Simulation summary

PbPtF6 [R-3m], (01-12) surface, ending in F over 2 F, from the bulk band edges / HSE06 hybrid DFT / IP: 9.42 eV
CoTi2S4 [C2/m] / r2SCAN meta-GGA / net magnetization: 0.00 μB per atom
CaIn<sub>2</sub>P<sub>2</sub> [P6<sub>3</sub>/mmc], N<sub>P</sub> / r²SCAN with HSE06 band edges / acceptor ionization energy (0/-1): 0.99 eV / (0/-1) charge transition level below the CBM: 0.13 eV / (-1/-2) charge transition level above the VBM: 1.10 eV / (-1/-2) charge transition level below the CBM: 0.02 eV
beta-Si<sub>3</sub>N<sub>4</sub>, C<sub>Si</sub> / DD-RSH-CAM / emission bandwidth at 300 K for hole capture by a center of charge -1: 0.85 eV
ScNb2O6 [P21/c], (100) surface, ending in O over Nb / r2SCAN meta-GGA / specific surface energy: 1.13 J/m^2
Ca2BeSi2O7 [P-421m], (100) surface, ending in CaO over SiO, from the bulk band edges / HSE06 hybrid DFT / IP: 5.62 eV
P<sub>2</sub>Te<sub>2</sub>O<sub>9</sub> [Cc], F<sub>O</sub>, at (0.07, 0.09, 0.17), Wyckoff 4a / r²SCAN with HSE06 band edges (remark: further charges may be stable) / number of unpaired spins in charge state +1: 0.00 / number of unpaired spins in charge state 0: 1 / number of unpaired spins in charge state -1: 0.00
C, In migration by the interstitial mechanism, diamond-cubic, charge +1 / RPA+ on r²SCAN's orbitals (remark: In r2SCAN a form with the displaced host atom further from the guest, or the host further rearranged, lies up to 0.6 eV below the lowest compact form; At the highest saddle the closed shell isn't the lowest electronic state; If the spin changes on the way, to 2 unpaired electrons, the barrier in r2SCAN could be as low as 4.68 eV; If the spin changes on the way, to 2 unpaired electrons, the barrier in HSE06 could be as low as 4.81 eV; r2SCAN's gap at that k-point is only 0.21 eV in one structure, and the RPA is unsure at small gaps; r2SCAN's own value at that k-point differs by 0.54 eV from that with the cell's usual sampling, so the defect's levels disperse or its state differs) / E<sub>mig</sub> for diffusion in three dimensions: 4.84 eV
BaVO<sub>2</sub>(AsO<sub>4</sub>) [P2<sub>1</sub>/c], (011) surface, O termination above O and BaAs, from the bulk band edges / HSE06 hybrid DFT / electron affinity: 3.99 eV
ErSCl [Pmmn] / HSE06 hybrid DFT (remark: 4f levels left out) / computed monolayer bandgap E<sub>g</sub>: 4.05 eV
alpha-FeP<sub>4</sub> / r²SCAN with HSE06 band edges / p-type pinning level above the valence band edge: 0.02 eV / n-type doping limit (E<sub>CBM</sub> − E<sub>F</sub>): -0.43 eV
Sn<sub>0.37</sub>Hf<sub>0.63</sub>Se<sub>2</sub> [P-3m1], random alloy / HSE06 hybrid DFT / computed energy gap: 0.86 eV
alpha-AlF<sub>3</sub> (10-10) surface [R-3c], F termination above AlF / r2SCAN meta-GGA / E − E<sub>VBM</sub> of occupied surface states: 1.64 eV / energy separation of unfilled surface states below the conduction-band bottom: 0.16 eV / azimuthally averaged tensile surface stress: -0.5 N/m
HfO2 [Pca21], Mg on Hf's site next to Sr on Hf's site / r2SCAN meta-GGA / metastable (-3/-4) charge transition level above the VBM: 1.22 eV
CaMgSi [Pnma], Ca<sub>Mg</sub>, in the growth limit that most favours this defect / r²SCAN with HSE06 band edges / midgap formation energy: 0.36 eV
anatase TiO<sub>2</sub>, titanium vacancy hopping, q=-4 / r2SCAN meta-GGA (remark: not checked against measurements) / hopping barrier ΔE<sub>m</sub> for the shortest site-to-site jump (3.05 Å): 1.89 eV
La<sub>3</sub>Zn<sub>3</sub>Ge<sub>2</sub>SbO<sub>14</sub> (10-10) surface [P321], O termination above La / r2SCAN meta-GGA / specific surface energy: 0.83 J/m^2
C<sub>3</sub>H<sub>6</sub>MnN<sub>4</sub>O<sub>4</sub> (100) surface [Pca2<sub>1</sub>], a half-occupied layer of H termination above O, from the bulk band edges / r²SCAN+rVV10 / IP: 4.97 eV
Li<sub>2</sub>B<sub>10</sub>H<sub>10</sub> (10-11) surface [P6<sub>4</sub>22], H (out of BH<sub>4</sub>) termination above a half-occupied layer of H, B, LiH, BH<sub>3</sub> (out of BH<sub>4</sub>) and B / r2SCAN meta-GGA / computed electronic band gap of the surface: 5.02 eV
beta-Sn<sub>2</sub>P<sub>2</sub>O<sub>7</sub> (001) surface, Sn termination above O / r2SCAN meta-GGA / Sn surface-atom displacement along the outward normal, referenced to the slab center: -0.49 Å
ScPd<sub>2</sub>Zn<sub>3</sub> (10-10) surface [P6/mmm], Pd termination above 2 Zn / r2SCAN meta-GGA / WF: 4.38 eV
KTlO<sub>2</sub> [R-3m], N<sub>O</sub> / HSE06 hybrid DFT / (+3/+2) charge transition level above the VBM: 1.20 eV / (+3/+2) charge transition level below the CBM: 0.88 eV / acceptor ionization energy (0/-1): 1.49 eV / (0/-1) charge transition level below the CBM: 0.59 eV
La<sub>2</sub>Ti<sub>2</sub>SiO<sub>9</sub> (010) surface [C2/m], Ti (out of TiO<sub>4</sub>) termination above 4 O (out of TiO<sub>4</sub>) and O, from the bulk band edges / HSE06 hybrid DFT / IP: 7.67 eV
V<sub>6</sub>GaSi (111) surface [Pm-3], a half-occupied layer of Si termination above 3 V / r2SCAN meta-GGA / Si surface-atom displacement along the outward normal, referenced to the slab center: -0.27 Å
SrMg<sub>2</sub>N<sub>2</sub> [P-3m1], Li<sub>Mg</sub> / r²SCAN with HSE06 band edges (remark: further charges may be stable) / number of unpaired spins in charge state 0: 1 / number of unpaired spins in charge state -1: 0.00
Cu2WO4 [P-1] / r2SCAN meta-GGA / E<sub>hull</sub>: 54 meV per atom / E<sub>coh</sub> per atom: 5.36 eV/atom / density ρ: 7.10 g/cc / DFT+SOC formation energy: -1.480 eV/atom
hübnerite (manganese tungsten oxide), (110) surface plane, top layer O, then O / r²SCAN+U / O surface-atom displacement along the outward normal, referenced to the slab center: 0.10 Å
Ba<sub>2</sub>LaNbO<sub>6</sub> (001) surface [C2/m], a half-occupied layer of La termination above O, from the bulk band edges / HSE06 hybrid DFT / electron affinity: -0.78 eV
BaFe<sub>4</sub>O<sub>7</sub> (10-10) surface [P6<sub>3</sub>/m], BaFe<sub>2</sub>O<sub>4</sub> termination above Fe<sub>4</sub>O<sub>6</sub>, from the bulk band edges / r²SCAN+U / electron affinity: 3.18 eV
GeSeS [P2<sub>1</sub>/c], S<sub>i</sub> / HSE06 hybrid DFT / (+1/0) charge transition level above the VBM: 0.28 eV / donor ionization energy (+1/0): 2.33 eV
Sn<sub>0.738</sub>Hf<sub>0.262</sub>O<sub>2</sub> [P4<sub>2</sub>/mnm], random alloy / HSE06 hybrid DFT / computed energy gap: 3.61 eV
PdTiTe<sub>4</sub> [P2/m] / r²SCAN+rVV10 / cell volume per atom: 26.7 A^3/atom